First-principles data

r2SCAN meta-GGA gives rhombohedral SrOsF₆ in R-3m, No. 166 (remark: without LO-TO splitting) a highest phonon wavenumber at q = 0 (without LO–TO splitting) of 648 cm^-1. HSE06 hybrid DFT predicts that rhombohedral Rb₂CaSe₂O₈ in R-3m, No. 166 ((0001) in-plane biaxial strain of -2.25%, no out-of-plane cell relaxation) has a calculated E_gap of 6.12 eV. DFT (PBEsol) gives triclinic strontium magnesium molybdate (Sr₂MgMoO₆) in P-1, No. 2 (remark: doubtful) a 50th-percentile optical transition energy of 7.462 eV. MS-PBEl gives tetragonal HfTi₂Cu in P4/mmm, No. 123 a V/N of 16.9 Å³/atom.